Task: estimate the r2SCAN on r2SCAN+rVV10 geometries result for a surface P atom (bonded to 3 In, and to O of the adsorbate; 0.2 Å below the adsorbate-free surface's top heavy atom; one of 2 alike) beside intact adsorbed RuO4 on pristine InP (110) facet (surface coverage 0.68 nm⁻²) (remark: partly dissociated, with a bond stretched by over 18%; at best metastable, as a reacted form is lower).
Answer: ground-state Bader charge of P 0.40 e and atoms-in-molecules (AIM) charge on P with the core vacancy present and its charge counted 0.20 e